Compound; System; Method; Remark; Transition-state energy (relative to the separated reactants) [eV]; Shift of the transition-state energy by the inhibitor (inhibited less uninhibited surface, each at its best site) [eV]
amorphous HfO₂ with 6.7 OH/nm²; "reaction O-H* + Hf(NMe2)4 → O-Hf(NMe2)3* + HNMe2 (Hf(NMe2)4 = tetrakis(dimethylamido)hafnium) at a full inhibitor layer of hexanethiol (bound by HexSH + OH* → C6H13S* + H2O; 4.2 per nm²), less one molecule per cell,, 1.19 nm² cell"; rev-vdW-DF2//r²SCAN+rVV10; "not checked against measurements; one patch of a glass that a learned potential made; the top may be a constrained point on the way into the layer"; 0.82; 2.49